CsRbFCl in P4mm, +1% uniaxial strain parallel to [110] / PBE / mean transverse strain: -0.263 %
ScIn2AlN4 in P4mm, +1.6% uniaxial strain parallel to [110] / PBE / mean transverse strain: -0.474 %
TaNbO5 in Pm, +0.75% uniaxial strain parallel to [001] / PBE (remark: doubtful: the cell's symmetry or starting geometry may have kept it from a lower structure) / mean transverse strain: -0.300 %
O3-NaCoO2, -4.5% uniaxial strain parallel to [0001] / PBEsol / mean transverse strain: 0.918 %
ordered Hf0.5Zr0.5O2 in P-4m2, -1% uniaxial strain parallel to [001] / PBEsol / mean transverse strain: 0.113 %
Fe3P in I-4, +0.5% uniaxial strain along [001] / PBEsol / mean transverse strain: -0.166 %
SnGe3 in R3m, +1% uniaxial strain along [0001] / PBEsol / mean transverse strain: -0.188 %
beta-quartz SiO2, -3.6% uniaxial strain parallel to [1-100] / PBEsol / mean transverse strain: 1.158 %
Cu2Cd in P63/mmc, +1% uniaxial strain parallel to [11-20] / PBEsol / mean transverse strain: -0.356 %
24R-SiC in R3m, +2.4% uniaxial strain along [1-100] / PBE / mean transverse strain: -0.320 %
In3GaTe2Se2 in P3m1, -1.5% uniaxial strain parallel to [1-100] / PBE+D3(BJ) / mean transverse strain: 0.398 %
zeta′-Au5Sn, -1% uniaxial strain parallel to [11-20] / PBE / mean transverse strain: 0.434 %
LaYO3 in P3m1, +2% uniaxial strain parallel to [0001] / PBEsol / mean transverse strain: -0.499 %
NbWC in P3m1, +1% uniaxial strain parallel to [11-20] / PBEsol / mean transverse strain: -0.226 %
ordered TiGa0.5Al0.5 in P4/mmm, +4.5% uniaxial strain parallel to [110] / PBE / mean transverse strain: -1.288 %
2H-GaS, +0.75% uniaxial strain parallel to [1-100] / PBE+D3(BJ) / mean transverse strain: -0.188 %